Simulation summary

| Crystal | Space group | Case | Theory | Density of states within about 0.2 eV of the Fermi level [states/eV per atom] | Spin polarisation near the Fermi level [%] | Largest spin moment on one atom [μB] |
|---|---|---|---|---|---|---|
| InRhU | P-62m | ε_biax = +1.5% in the (0001) plane | r²SCAN | 1.193 | 40.98 | 2.270 |